First-principles data

crystal  system  theory  remark  initial-state Si 2p binding-energy shift caused by the defect (one atom 0.8 Å from the defect's centre) [eV]  initial-state O 1s binding-energy shift caused by the defect (one atom 2.0 Å from the defect's centre) [eV]  initial-state Si 2p binding-energy shift caused by the defect (mean over 2 atoms 2.7 Å from the defect's centre) [eV]  initial-state Si 2p binding-energy shift caused by the defect (one atom 3.6 Å from the defect's centre) [eV]  initial-state O 1s binding-energy shift caused by the defect (one atom 3.8 Å from the defect's centre) [eV]  initial-state O 1s binding-energy shift caused by the defect (one atom 3.9 Å from the defect's centre) [eV]
HfO2/SiO2 doped with La on (001)-oriented Si  Si dangling bond (backed by two Si and one O) with added F (charge 0; 0.2 Å into the amorphous SiO2 from the Si/SiO2 interface at the channel's lower face; nearest its centre are F at 0.8 Å, Si at 0.8 Å and O at 2.0 Å) in a stack  PBEsol on HSE06 geometries  atoms' shifts narrowly missed their lab check; one small model of the interface  0.63  0.11  0.00  0.06  -0.04  0.00